When an O atom (bonded to 3 In and 1 Ga; 3.11 Å from the defect) at interstitial H (charge -1; as a hydroxyl; nearest metals Ga at 2.4 Å, In at 2.5 Å, Zn at 2.5 Å, In at 2.8 Å and In at 2.8 Å) in amorphous InGaZnO4 (cooled at 270 K/ps) is calculated with LAK on r2SCAN geometries (remark: such values missed their lab check; a learned potential made the glass; metals trap two of the electrons, and in HSE06 such forms are almost never as stable as charge +1; includes a lasting rearrangement of the glass), the C_Q(¹⁷O) is -2.23 MHz.
When an O atom (bonded to 1 In, 1 Ga and 1 Zn; to 2 In, 1 Ga and 1 Zn without the defect; 3.46 Å from the defect) at an O vacancy (charge +2; the missing O was bonded to 3 In and 1 Zn; nearest metals In at 2.4 Å, Zn at 2.5 Å, In at 2.6 Å, In at 2.6 Å and In at 3.4 Å) in a-InGaZnO (In:Ga:Zn = 2:1:1) is calculated with LAK on r2SCAN geometries (remark: such values missed their lab check; a learned potential made the glass), the C_Q(¹⁷O) is 4.65 MHz.
We ran LAK on r2SCAN geometries on an O atom (bonded to 2 In and 2 Zn; 3.10 Å from the defect) at an O vacancy (charge 0; the missing O was bonded to 2 In and 1 Ga; nearest metals Ga at 1.4 Å, In at 1.8 Å, In at 2.3 Å, Zn at 2.7 Å and Zn at 3.4 Å) in a-InGaZnO (In:Ga:Zn = 4:2:3) (remark: such values missed their lab check; a learned potential made the glass) and found that its C_Q(¹⁷O) is -1.76 MHz.
We ran r2SCAN on an O atom (neighbours Zn at 2.01 Å (which has 4 O), Zn at 2.02 Å (4 O), In at 2.07 Å (4 O), Zn at 2.13 Å (5 O); 2.55 Å from the defect) at an O vacancy (charge 0; the missing O was bonded to 3 In and 2 Zn; nearest metals In at 1.5 Å, Zn at 2.2 Å, Zn at 2.3 Å, In at 2.6 Å and In at 2.6 Å) in amorphous InZnO_x (In/Zn = 1/5) (remark: such values missed their lab check; a learned potential made the glass; the sign means little, as η is near 1) and found that its C_Q(¹⁷O) is -2.49 MHz and its EFG asymmetry parameter η is 0.99.
We ran HSE06 on r2SCAN geometries on an O atom (bonded to 3 In; to 3 In and 1 Zn without the defect; 3.93 Å from the defect) at an O vacancy holding one H (charge +1; as H on metal; the missing O was bonded to 4 In; nearest metals In at 1.9 Å, In at 2.2 Å, In at 2.5 Å, Zn at 2.9 Å and In at 2.9 Å) in amorphous InZnO_x (In/Zn = 1/2) (remark: such values missed their lab check; a learned potential made the glass) and found that its C_Q(¹⁷O) is 3.08 MHz.
We ran HSE06 on r2SCAN geometries on an O atom (bonded to 1 In and 2 Ga; 3.40 Å from the defect) at interstitial H (charge +1; as a hydroxyl; nearest metals Ga at 2.5 Å, Zn at 2.5 Å, In at 3.0 Å, Ga at 3.4 Å and In at 3.4 Å) in amorphous In-Ga-Zn oxide (In:Ga:Zn = 1:4:1) (remark: such values missed their lab check; a learned potential made the glass) and found that its C_Q(¹⁷O) is 4.61 MHz.
We ran LAK on r2SCAN geometries on an O atom (of a hydroxyl; neighbours In at 2.17 Å (which has 6 O), In at 2.26 Å (5 O), In at 2.46 Å (6 O); H at 0.988 Å; 0.99 Å from the defect) at interstitial H (charge -1; as a hydroxyl; nearest metals Zn at 2.5 Å, In at 2.6 Å, In at 2.6 Å, Zn at 2.9 Å and Ga at 3.0 Å) in amorphous In-Ga-Zn oxide (In:Ga:Zn = 2:2:1) (remark: such values missed their lab check; a learned potential made the glass; metals trap two of the electrons, and in HSE06 such forms are almost never as stable as charge +1; includes a lasting rearrangement of the glass) and found that its C_Q(¹⁷O) is -5.91 MHz and its EFG asymmetry parameter η is 0.67.
We ran r2SCAN on an O atom (bonded to 2 In and 2 Zn; 3.26 Å from the defect) at an O vacancy holding one H (charge -1; as H on metal; the missing O was bonded to 2 In and 1 Ga; nearest metals In at 2.0 Å, In at 2.3 Å, Ga at 2.4 Å, Ga at 3.0 Å and Zn at 3.5 Å) in a-InGaZnO (In:Ga:Zn = 3:1:2) (remark: such values missed their lab check; a learned potential made the glass; metals trap two of the electrons, and in HSE06 such forms are almost never as stable as charge +1) and found that its C_Q(¹⁷O) is -3.23 MHz and its EFG asymmetry parameter η is 0.85.
We ran HSE06 on r2SCAN geometries on an O atom (bonded to 4 Zn; 2.91 Å from the defect) at an O vacancy holding two H (charge +2; as one H on metal and a hydroxyl; the missing O was bonded to 2 In and 2 Zn; nearest metals In at 2.0 Å, Zn at 2.5 Å, In at 2.8 Å, Zn at 3.1 Å and Zn at 3.5 Å) in a-InGaZnO (In:Ga:Zn = 1:1:2) (remark: such values missed their lab check; a learned potential made the glass; the sign means little, as η is near 1) and found that its C_Q(¹⁷O) is 2.52 MHz.
When an O atom (bonded to 1 In and 2 Ga; 3.48 Å from the defect) at an O vacancy (charge 0; the missing O was bonded to 1 In and 2 Ga; nearest metals Ga at 1.6 Å, In at 2.2 Å, Ga at 3.1 Å, Ga at 3.7 Å and In at 3.8 Å) in amorphous InGaO_x (In/Ga = 1/1) is calculated with r2SCAN (remark: such values missed their lab check; a learned potential made the glass; the sign means little, as η is near 1), the C_Q(¹⁷O) is -3.29 MHz and the EFG asymmetry parameter η is 0.99.
When an O atom (bonded to 1 Ga and 3 Zn at 1.93 to 2.09 Å) in a-InGaZnO (In:Ga:Zn = 1:3:6) (sample 1, generated by quenching, no defect introduced) is calculated with r2SCAN with semicore states (remark: such values missed their lab check; a learned potential made the glass; the sign means little, as η is near 1), the C_Q(¹⁷O) is -1.25 MHz.
We ran r2SCAN on an O atom (bonded to 1 In and 3 Zn; 3.91 Å from the defect) at an O vacancy (charge 0; the missing O was bonded to 1 In, 2 Ga and 1 Zn; nearest metals Ga at 1.5 Å, In at 1.9 Å, Zn at 2.0 Å, Ga at 2.4 Å and In at 3.2 Å) in a-InGaZnO (In:Ga:Zn = 2:1:3) (remark: such values missed their lab check; a learned potential made the glass; the sign means little, as η is near 1) and found that its C_Q(¹⁷O) is 3.09 MHz and its EFG asymmetry parameter η is 0.97.
When an O atom (bonded to 3 In and 1 Zn; 2.77 Å from the defect) at interstitial H (charge +1; as a hydroxyl; nearest metals Zn at 2.4 Å, Zn at 2.5 Å, Zn at 2.5 Å, Zn at 2.5 Å and In at 2.6 Å) in amorphous In-Zn oxide (In:Zn = 1:3) is calculated with HSE06 on r2SCAN geometries (remark: such values missed their lab check; a learned potential made the glass), the C_Q(¹⁷O) is -2.35 MHz.
We ran HSE06 on r2SCAN geometries on an O atom (bonded to 1 In and 3 Zn; 3.56 Å from the defect) at interstitial H (charge -1; as a hydroxyl; nearest metals Ga at 2.4 Å, Zn at 2.5 Å, In at 3.1 Å, Ga at 3.4 Å and Zn at 3.7 Å) in amorphous In-Ga-Zn oxide (In:Ga:Zn = 1:3:2) (remark: such values missed their lab check; a learned potential made the glass; it may ionize in a larger cell; metals trap two of the electrons, and in HSE06 such forms are almost never as stable as charge +1) and found that its C_Q(¹⁷O) is -3.04 MHz.
When an O atom (bonded to 3 In and 1 Zn; 2.62 Å from the defect) at an O vacancy holding one H (charge -1; as H on metal; the missing O was bonded to 3 In and 1 Zn; nearest metals In at 1.7 Å, Zn at 2.1 Å, In at 2.5 Å, In at 2.6 Å and In at 3.4 Å) in a-InGaZnO (In:Ga:Zn = 5:1:3) is calculated with r2SCAN (remark: such values missed their lab check; a learned potential made the glass; it may ionize in a larger cell; metals trap two of the electrons, and in HSE06 such forms are almost never as stable as charge +1), the C_Q(¹⁷O) is 1.99 MHz and the EFG asymmetry parameter η is 0.35.
We ran r2SCAN on an O atom (bonded to 1 In and 2 Ga; 2.83 Å from the defect) at an O vacancy holding one H (charge +1; as H on metal; the missing O was bonded to 3 In and 1 Ga; nearest metals In at 2.1 Å, Ga at 2.1 Å, In at 2.4 Å, In at 2.6 Å and In at 3.3 Å) in amorphous InGaO_x (In/Ga = 2/1) (remark: such values missed their lab check; a learned potential made the glass) and found that its C_Q(¹⁷O) is 5.96 MHz and its EFG asymmetry parameter η is 0.62.
We ran r2SCAN on an O atom (bonded to 1 In, 1 Ga and 1 Zn; 2.72 Å from the defect) at interstitial H (charge -1; as H on metal; nearest metals Zn at 1.7 Å, In at 2.0 Å, In at 2.6 Å, Zn at 3.0 Å and Ga at 3.1 Å) in a-InGaZnO (In:Ga:Zn = 1:2:1) (remark: such values missed their lab check; a learned potential made the glass; usually not the lowest form at this charge) and found that its C_Q(¹⁷O) is 5.35 MHz and its EFG asymmetry parameter η is 0.42.
When an O atom (of a hydroxyl; neighbours Zn at 1.94 Å (which has 4 O), Zn at 2.03 Å (4 O), In at 2.43 Å (6 O); H at 0.973 Å; 0.97 Å from the defect) at interstitial H (charge -1; as a hydroxyl; nearest metals Zn at 2.3 Å, In at 2.5 Å, Zn at 2.5 Å, In at 2.6 Å and Ga at 2.7 Å) in a-InGaZnO (In:Ga:Zn = 2:1:2) is calculated with LAK on r2SCAN geometries (remark: such values missed their lab check; a learned potential made the glass; it may ionize in a larger cell; metals trap two of the electrons, and in HSE06 such forms are almost never as stable as charge +1; includes a lasting rearrangement of the glass), the C_Q(¹⁷O) is -6.09 MHz and the EFG asymmetry parameter η is 0.26.
When an O atom (bonded to 3 In; to 3 In and 1 Zn without the defect; 2.15 Å from the defect) at an O vacancy holding one H (charge -1; as H on metal; the missing O was bonded to 3 In and 1 Zn; nearest metals In at 1.7 Å, In at 2.0 Å, In at 2.3 Å, In at 3.5 Å and In at 3.9 Å) in a-InGaZnO (In:Ga:Zn = 10:1:1) is calculated with r2SCAN (remark: such values missed their lab check; a learned potential made the glass; it may ionize in a larger cell; metals trap two of the electrons, and in HSE06 such forms are almost never as stable as charge +1), the C_Q(¹⁷O) is 4.83 MHz and the EFG asymmetry parameter η is 0.52.
We ran HSE06 on r2SCAN geometries on an O atom (bonded to 3 Ga; 3.51 Å from the defect) at interstitial H (charge -1; as a hydroxyl; nearest metals Ga at 2.4 Å, Zn at 2.4 Å, Ga at 2.7 Å, Ga at 2.8 Å and Ga at 2.8 Å) in amorphous GaZnO_x (Ga/Zn = 1/1) (remark: such values missed their lab check; a learned potential made the glass; metals trap two of the electrons, and in HSE06 such forms are almost never as stable as charge +1; includes a lasting rearrangement of the glass) and found that its C_Q(¹⁷O) is 6.14 MHz.
We ran LAK on r2SCAN geometries on an O atom (bonded to 4 Ga at 1.90 to 2.01 Å) in amorphous Ga2O3 (defect-free, quenched sample 2) (remark: such values missed their lab check; a learned potential made the glass) and found that its C_Q(¹⁷O) is -0.70 MHz.
We ran r2SCAN on an O atom (bonded to 1 In and 2 Ga at 1.87 to 2.11 Å) (the lower in coupling of 2 such) in amorphous InGaO_x (In/Ga = 1/5) (sample 1, generated by quenching, no defect introduced) (remark: such values missed their lab check; a learned potential made the glass) and found that its C_Q(¹⁷O) is 4.26 MHz and its EFG asymmetry parameter η is 0.54.
We ran HSE06 on r2SCAN geometries on an O atom (bonded to 2 In and 2 Zn; 3.34 Å from the defect) at interstitial H (charge -1; as H on metal; nearest metals Zn at 1.6 Å, Zn at 1.8 Å, In at 2.6 Å, In at 2.8 Å and Zn at 3.2 Å) in amorphous InZnO_x (In/Zn = 1/1) (remark: such values missed their lab check; a learned potential made the glass; usually not the lowest form at this charge; includes a lasting rearrangement of the glass) and found that its C_Q(¹⁷O) is 2.39 MHz.
When an O atom (bonded to 4 In; 3.73 Å from the defect) at interstitial H (charge +1; as a hydroxyl; nearest metals In at 2.4 Å, In at 2.7 Å, In at 2.8 Å, In at 2.9 Å and In at 3.3 Å) in amorphous In-Zn oxide (In:Zn = 2:1) is calculated with LAK on r2SCAN geometries (remark: such values missed their lab check; a learned potential made the glass), the C_Q(¹⁷O) is -2.27 MHz.